Fr2KCrF6 (space group Fm-3m, #225) was studied in r2SCAN+U, where its volume magnetization μ_0M equals 0.19 T. Within r2SCAN, Ca2MgAsN (space group P4/mmm, #123) is found to have a Mg quadrupolar coupling constant C_Q (absolute value) of 28.4 MHz, a highest nuclear quadrupole resonance frequency of magnesium of 8.51 MHz, an EFG tensor eigenvalue V_zz for As of -11.3 ×10²¹ V/m², an arsenic electric field gradient (EFG) asymmetry parameter of 0.00, an As quadrupolar coupling constant C_Q (absolute value) of 85.1 MHz and a highest nuclear quadrupole resonance frequency of arsenic of 42.5 MHz. Sr2CoPdO6 (space group P-1, #2) was studied in r2SCAN+U, where its band gap pressure coefficient equals 9.5 meV/GPa, its theoretical hydrostatic deformation potential of the gap (dE_g/dlnV) equals -1.11 eV, its theoretical slope of the minimum direct gap vs. ln(V/V_0) equals -1.89 eV, its logarithmic volume derivative of the magnetic moment equals 0.55 and its bulk modulus (K) equals 116 GPa. Within r2SCAN, Pd5GeAs (space group P4/mmm) is found to have a 11 component of the elastic stiffness tensor in Voigt notation of 212 GPa, a 12 component of the elastic stiffness tensor in Voigt notation of 150 GPa, a 13 component of the elastic stiffness tensor in Voigt notation of 143 GPa, a 33 component of the elastic stiffness tensor in Voigt notation of 199 GPa, a 44 component of the elastic stiffness tensor in Voigt notation of 53.0 GPa and a 66 component of the elastic stiffness tensor in Voigt notation of 54.7 GPa.